[an independent-particle absorption spectrum (r²SCAN+rVV10, shifted to HSE06's gap)] InSn₈ in Imma: birefringence Δn at 589 nm = 0.233, n(589 nm) = 4.05, theoretical absorption onset offset E_onset − Eg = 0.23 eV
[an independent-particle absorption spectrum (r²SCAN+rVV10, shifted to HSE06's gap)] KYTe2 in R-3m: birefringence Δn at 589 nm = 0.261, n(589 nm) = 2.71, theoretical absorption onset offset E_onset − Eg = 1.05 eV
[an independent-particle absorption spectrum (r²SCAN, shifted to HSE06's gap)] K2Ti2O5 in C2/m: birefringence Δn at 589 nm = 0.139, n(589 nm) = 1.86, theoretical absorption onset offset E_onset − Eg = 0.05 eV
[an independent-particle absorption spectrum (r²SCAN, shifted to HSE06's gap)] InNbO₃ in I4₁md: birefringence Δn at 589 nm = 0.172, n(589 nm) = 2.75, theoretical absorption onset offset E_onset − Eg = 0.55 eV
[an independent-particle absorption spectrum (r²SCAN+rVV10, shifted to HSE06's gap)] UO₂Br₂ in Cmmm: birefringence Δn at 589 nm = 0.265, n(589 nm) = 2.02, theoretical absorption onset offset E_onset − Eg = 0.23 eV
[an independent-particle absorption spectrum (r²SCAN+rVV10, shifted to HSE06's gap)] SeBr2Cl2 in I-42m: birefringence Δn at 589 nm = 0.206, n(589 nm) = 2.50, theoretical absorption onset offset E_onset − Eg = 0.16 eV
[an independent-particle absorption spectrum (r²SCAN, shifted to HSE06's gap)] K₂Mo₂O₇ in P1̄: birefringence Δn at 589 nm = 0.130, n(589 nm) = 1.97, theoretical absorption onset offset E_onset − Eg = 0.01 eV
[an independent-particle absorption spectrum (r²SCAN+rVV10, shifted to HSE06's gap)] SbPO₄ in P2₁/m: birefringence Δn at 589 nm = 0.119, n(589 nm) = 1.89, theoretical absorption onset offset E_onset − Eg = 0.36 eV
[an independent-particle absorption spectrum (r²SCAN, shifted to HSE06's gap)] Sn₃O₂F₂ in P4̄2₁c: birefringence Δn at 589 nm = 0.043, n(589 nm) = 2.02, theoretical absorption onset offset E_onset − Eg = 0.27 eV
[an independent-particle absorption spectrum (r²SCAN+rVV10, shifted to HSE06's gap)] 2H-CuAlO₂ in P6₃/mmc: birefringence Δn at 589 nm = 0.378, n(589 nm) = 2.26, theoretical absorption onset offset E_onset − Eg = 0.40 eV
[an independent-particle absorption spectrum (r²SCAN+rVV10, shifted to HSE06's gap)] ScInOBr2 in Cmcm: birefringence Δn at 589 nm = 0.112, n(589 nm) = 2.36, theoretical absorption onset offset E_onset − Eg = 0.19 eV
[an independent-particle absorption spectrum (r²SCAN, shifted to HSE06's gap)] AgMgF5 in P21/m: birefringence Δn at 589 nm = 0.467, n(589 nm) = 1.71, theoretical absorption onset offset E_onset − Eg = 0.06 eV
[an independent-particle absorption spectrum (r²SCAN, shifted to HSE06's gap)] CsLuCdSe₃ in Cmcm: birefringence Δn at 589 nm = 0.180, n(589 nm) = 2.43, theoretical absorption onset offset E_onset − Eg = 0.08 eV
[an independent-particle absorption spectrum (r²SCAN+rVV10, shifted to HSE06's gap)] ThTiCl8 in C2: birefringence Δn at 589 nm = 0.107, n(589 nm) = 1.98, theoretical absorption onset offset E_onset − Eg = 0.11 eV
[an independent-particle absorption spectrum (r²SCAN+rVV10, shifted to HSE06's gap)] InGa2Se3 in Cmcm: birefringence Δn at 589 nm = 0.003, n(589 nm) = 2.94, theoretical absorption onset offset E_onset − Eg = 0.20 eV
[an independent-particle absorption spectrum (r²SCAN+rVV10, shifted to HSE06's gap)] Na₂O₂ in P6̄2m: birefringence Δn at 589 nm = 0.221, n(589 nm) = 1.54, theoretical absorption onset offset E_onset − Eg = 0.49 eV